{"compound": "a single Mn adatom on Cu(100) under 3% of biaxial compression", "method": "r2SCAN+rVV10", "remark": "this method missed its lab check on metal adatoms", "atomic adsorption energy with respect to the isolated atom (negative means binding) [eV]": -2.813}